1. low-density amorphous structure of InGaZnO<sub>4</sub> at 5.24 grams per cubic centimetre, O atom (bonded to 1 In, 1 Ga and 2 Zn; to 1 Ga and 2 Zn without the defect; 2.15 Å from the defect) at an O vacancy (charge 0; the missing O was bonded to 2 Ga and 1 Zn; nearest metals Ga at 1.5 Å, Ga at 1.6 Å, Zn at 1.9 Å, Zn at 3.1 Å and Ga at 3.7 Å): r2SCAN (remark: such values missed their lab check; a learned potential made the glass) quadrupole coupling C_Q of ¹⁷O 3.18 MHz, field-gradient asymmetry η 0.55
2. OH-covered amorphous SiO<sub>2</sub> (4.1 nm⁻²), etch step (*O)3Si(OH) + COF2(g) → (*O)3SiF + COF(OH)(g) (COF2 replacing OH), initial d(Si–O) = 1.59, 1.61, 1.64, 1.65 Å at one Si site, 1.45 nm² supercell: rev-vdW-DF2//r2SCAN+rVV10 (remark: r2SCAN+rVV10 missed its lab check on barriers; one patch of a glass that a learned potential made; one site of one small amorphous model; the surface is metastable, as it has a lower form) activation barrier (from the adsorbed state) 1.31 eV, transition-state energy (relative to the separated reactants) 0.91 eV, reverse barrier (from the adsorbed products) 1.94 eV